DFT results

- hydroxylated α-Al2O3 (0001) facet with bridge-bonded OH at a surface concentration of 15.3/nm², I atom (in HfI3; bonded to Hf; accepting an H bond from O; one of 3 alike) of the adsorbed product of the step O-H* + HfI4 → O-HfI3* + HI, coverage 0.73 per nm²: r²SCAN ΔSCF on r²SCAN+rVV10 geometries (remark: its lab check passed, but had no case like this; the product may have lower forms) core-level I 3d5/2 binding energy (from the vacuum level of the adsorbate-free surface, calibrated to one measured line) 623.35 eV
- clean Cu(111) surface, I atom (bonded to 3 Cu of the surface; one of 3 alike) of reacted InI3 (split into In (on Cu) and 3 × I (on Cu)), coverage 1.14 per nm²: PBEsol ΔSCF on r²SCAN+rVV10 geometries (remark: its lab check passed, but had no case like this; other products may be lower) core-level I 3d5/2 binding energy (from the Fermi level, calibrated to one measured line) 619.48 eV